ordered Sn$_{0.75}$Ge$_{0.25}$O$_{2}$ in Immm, orthorhombic was studied in DFT (r2SCAN), where its percentage of the positive CTE contribution offset by negative-Grüneisen modes at room temperature (r2SCAN) equals 5 %, its mean linear thermal expansion coefficient at room temperature within the full quasi-harmonic approximation (r2SCAN) equals 4.5 ppm/K, its r2SCAN linear thermal expansion coefficient (LTEC) along the direction of maximum expansion at room temperature equals 5.2 ppm/K, its lowest principal thermal expansivity at room temperature from r²SCAN equals 3.5 ppm/K and its minimum axial CTE at room temperature (r2SCAN) equals 3.5 ppm/K.